Simulation summary

Formula; Case; Theory; Remark; Change in energy once the other metal atoms can change sites [eV]
α-AlF3(01-12) at its sixfold site; vacancy left by removing a top Al atom (originally bonded to 6 F) and 3 F, 1.92 nm² cell; RPBE//r2SCAN+rVV10; not checked against measurements; -0.20
GaF3(01-12) (6-fold coordinated site); vacancy left by removing a top Ga atom (originally bonded to 6 F) and 3 F, A = 2.01 nm² per surface cell; HSE06-D3(BJ)//r2SCAN+rVV10; not checked against measurements; -0.92